Computed values

According to MACE-MPA-0 (machine-learned potential), NiAg5 (Cmmm, orthorhombic) (-0.75% biaxial strain parallel to (001)) has a lowest zone-center optical phonon frequency (negative if imaginary) of 85.80 cm-1.
At the r²SCAN level, Fe3Si (Fm-3m, cubic) (remark: without LO-TO splitting) shows a highest optical phonon frequency at Γ of 346 cm-1.